Simulation summary

DFT (PBEsol) gives the (110) surface of NiPdSi in F-43m (7.8 Å film) a calculated band gap of 0.00 eV.